{"formula": "Pt2MoSi3", "sg": "Pmc21", "xc": "GGA-PBEsol", "density of states within about 0.4 eV of the Fermi energy [states/eV per atom]": 0.220}
{"formula": "(110) Mo4W surface", "sg": "I4/m", "case": "14.8 Å thick film", "xc": "EAM (force field)", "E_surf [J m⁻²]": 2.47}
{"formula": "CoNi4Cu", "sg": "Cm", "xc": "rSCAN", "density of states within about 0.4 eV of the Fermi energy [states/eV per atom]": 1.157, "spin polarisation of the electronic states near the Fermi level [%]": -73.96, "maximum spin magnetic moment on a single atom [μ_B]": 2.001}
{"formula": "Al2AgCo", "sg": "P4/mmm", "case": "neutral Ag vacancy (V_Ag), 32 atoms per supercell", "xc": "GGA-PBEsol", "average outward breathing displacement of the defect's nearest neighbours [Å]": -0.043, "maximum host-atom displacement Δr_max [Å]": 0.061}
{"formula": "FeLiP", "sg": "P4/nmm", "case": "Mo-for-Fe substitution (Mo_Fe), 1/8 substitution", "xc": "GGA-PBEsol", "density of states within about 0.4 eV of the Fermi energy [states/eV per atom]": 0.549, "spin polarisation of the electronic states near the Fermi level [%]": -13.64, "total spin moment per cell [μ_B]": 1.988, "maximum spin magnetic moment on a single atom [μ_B]": 0.436}
{"formula": "(001) rock salt AgCl surface", "sg": "Fm-3m", "case": "5.5 Å thick film", "experimental value": "AgCl (Fm-3m): electron affinity = 3 eV", "xc": "DFT-LDA", "E_vac − E_CBM [eV]": 4.92}
{"formula": "Nb2Ta2HfC5", "sg": "Cm", "case": "neutral Nb vacancy (V_Nb) (site 2 of 2), 30-atom supercell, referenced to the pure elements", "xc": "PET-OMat-S (machine-learned potential)", "ΔE_f [eV]": 4.24}
{"formula": "(11-20) ZnCdO2 surface", "sg": "R3m", "case": "5.1 Å thick film", "xc": "GGA-PBE", "⟨d_NN⟩ [Å]": 1.972, "extent of the slab's atomic coordinates along the surface normal [Å]": 3.663, "minimum interatomic distance [Å]": 1.875}